Computed values

Cu1 Ge4 Hf4 (C2/m, No. 12) by DFT (r2SCAN) → V$_{zz}$ at the Cu nucleus -2.94 ×10²¹ V/m², asymmetry parameter η of the Cu EFG tensor 0.29, Cu quadrupolar coupling constant C$_{Q}$ (absolute value) 15.6 MHz, maximum copper nuclear quadrupole resonance (NQR) frequency 7.92 MHz
Cr1 O6 Ta1 Zr1 (P4$_{2}$nm, No. 102) by r2SCAN+U → V$_{zz}$ at the Cr nucleus 0.76 ×10²¹ V/m², asymmetry parameter η of the Cr EFG tensor 0.56, Cr quadrupolar coupling constant C$_{Q}$ (absolute value) 2.75 MHz, maximum chromium nuclear quadrupole resonance (NQR) frequency 1.45 MHz, V$_{zz}$ at the Zr nucleus 7.05 ×10²¹ V/m², asymmetry parameter η of the Zr EFG tensor 0.30
CuAl3 (Pnma) by DFT (r2SCAN) → V$_{zz}$ at the Cu nucleus 0.58 ×10²¹ V/m², asymmetry parameter η of the Cu EFG tensor 0.78, Cu quadrupolar coupling constant C$_{Q}$ (absolute value) 3.09 MHz, maximum copper nuclear quadrupole resonance (NQR) frequency 1.70 MHz
Li8 Se6 U1 (R$\bar{3}$, No. 148) by DFT (r2SCAN) → V$_{zz}$ at the Se nucleus -2.15 ×10²¹ V/m², asymmetry parameter η of the Se EFG tensor 0.21
Cu4 Zn8 Zr1 (I4/mmm, No. 139) by DFT (r2SCAN) → V$_{zz}$ at the Zr nucleus 4.06 ×10²¹ V/m², asymmetry parameter η of the Zr EFG tensor 0.00, Zr quadrupolar coupling constant C$_{Q}$ (absolute value) 17.3 MHz, maximum zirconium nuclear quadrupole resonance (NQR) frequency 5.18 MHz, V$_{zz}$ at the Cu nucleus 1.79 ×10²¹ V/m², asymmetry parameter η of the Cu EFG tensor 0.88
Ca1 Ge2 Pt1 Zn1 (I$\bar{4}$m2, No. 119) by DFT (r2SCAN) → V$_{zz}$ at the Ca nucleus -0.11 ×10²¹ V/m², asymmetry parameter η of the Ca EFG tensor 0.00, Ca quadrupolar coupling constant C$_{Q}$ (absolute value) 0.106 MHz, maximum calcium nuclear quadrupole resonance (NQR) frequency 0.023 MHz, V$_{zz}$ at the Zn nucleus -0.83 ×10²¹ V/m², asymmetry parameter η of the Zn EFG tensor 0.00
CaRh2Ge (P63/mmc) by DFT (r2SCAN) → V$_{zz}$ at the Rh nucleus -7.19 ×10²¹ V/m², asymmetry parameter η of the Rh EFG tensor 0.93
Cl4 La1 Na1 (C2/c, No. 15) by r2SCAN+rVV10 → V$_{zz}$ at the Na nucleus 0.35 ×10²¹ V/m², asymmetry parameter η of the Na EFG tensor 0.96, Na quadrupolar coupling constant C$_{Q}$ (absolute value) 0.875 MHz, maximum sodium nuclear quadrupole resonance (NQR) frequency 0.501 MHz, V$_{zz}$ at the La nucleus 4.85 ×10²¹ V/m², asymmetry parameter η of the La EFG tensor 0.19
Ga3 In2 Sr3 (Cmcm, No. 63) by DFT (r2SCAN) → V$_{zz}$ at the In nucleus -3.53 ×10²¹ V/m², asymmetry parameter η of the In EFG tensor 0.71, In quadrupolar coupling constant C$_{Q}$ (absolute value) 65.8 MHz, maximum indium nuclear quadrupole resonance (NQR) frequency 10.5 MHz
TiPt5Zn2 (I4/mmm) by DFT (r2SCAN) → V$_{zz}$ at the Ti nucleus -1.43 ×10²¹ V/m², asymmetry parameter η of the Ti EFG tensor 0.00, Ti quadrupolar coupling constant C$_{Q}$ (absolute value) 8.57 MHz, maximum titanium nuclear quadrupole resonance (NQR) frequency 1.84 MHz, V$_{zz}$ at the Zn nucleus -2.12 ×10²¹ V/m², asymmetry parameter η of the Zn EFG tensor 0.00
CeFe2Ge2 (I4/mmm) by DFT (r2SCAN) → V$_{zz}$ at the Fe nucleus -1.03 ×10²¹ V/m², asymmetry parameter η of the Fe EFG tensor 0.00, V$_{zz}$ at the Ge nucleus 8.92 ×10²¹ V/m², asymmetry parameter η of the Ge EFG tensor 0.00, Ge quadrupolar coupling constant C$_{Q}$ (absolute value) 42.3 MHz, maximum germanium nuclear quadrupole resonance (NQR) frequency 7.04 MHz
Ca2 Cu3 Ge4 Mn1 (P$\bar{4}$m2, No. 115) by DFT (r2SCAN) → V$_{zz}$ at the Ca nucleus 1.00 ×10²¹ V/m², asymmetry parameter η of the Ca EFG tensor 0.39, Ca quadrupolar coupling constant C$_{Q}$ (absolute value) 0.991 MHz, maximum calcium nuclear quadrupole resonance (NQR) frequency 0.209 MHz, V$_{zz}$ at the Mn nucleus 0.01 ×10²¹ V/m²